Simulation summary

Q: What does PBE+U give for As3 Mn2 O10 (space group P21/m)?
A: The volume per atom is 14.0 A^3/atom.